Computed values

We ran PBEsol ΔSCF on r2SCAN+rVV10 geometries on a surface Ru atom (bonded to O and 9 Ru, and to Cl of the adsorbate; 1.1 Å below the adsorbate-free surface's top heavy atom; one of 3 alike) beside the adsorbed product of the step TiCl4 → TiCl3* + Cl* on 0.25 ML O(hcp)/Ru(0001)-(2×2) (surface coverage 0.99 nm⁻²) (remark: its lab check passed, but had no case like this; the product may have lower forms) and found that its BE(Ru 3d5/2) relative to the Fermi edge with single-line experimental calibration is 280.20 eV and its Ru 3d5/2 binding energy shift relative to the substrate peak is 0.21 eV.